β-Si3N4, Mg_Si-Ti_Si pair, charge -2, atom: Mg with 4 N at 1.94 to 1.95 Å, part of the defect; r2SCAN ΔSCF (remark: such values missed their lab check, which had only other elements; the frozen core may make Mg's shifts 10 to 20% too large); ΔEB(Mg 2p) relative to Mg_Si (q = -2) 0.15 eV; initial-state Mg 2p binding-energy shift with respect to the Mg_Si defect with charge -2 0.19 eV; final-state screening term in ΔEB(Mg 2p) relative to Mg_Si(q = -2) -0.04 eV
diamond (C), Mg_C-S_C pair, charge -2, atom: Mg with 9 C at 1.81 to 2.33 Å and 1 S at 2.18 Å, part of the defect; r2SCAN ΔSCF (remark: such values missed their lab check, which had only other elements; one k-point can split like atoms by about 0.3 eV; the frozen core may make Mg's shifts 10 to 20% too large); ΔEB(Mg 2p) relative to Mg_C (q = -2) 1.38 eV; initial-state Mg 2p binding-energy shift with respect to the Mg_C defect with charge -2 1.36 eV; final-state screening term in ΔEB(Mg 2p) relative to Mg_C(q = -2) 0.02 eV
BN (F-43m), Mg on B's site next to O on N's site, charge 0, atom: Mg with 1 O at 1.81 Å and 3 N at 1.82 Å, part of the defect; PBEsol ΔSCF on r2SCAN geometries (remark: such values missed their lab check, which had only other elements; the frozen core may make Mg's shifts 10 to 20% too large); ΔEB(Mg 2p) relative to Mg_B (q = -1) 1.40 eV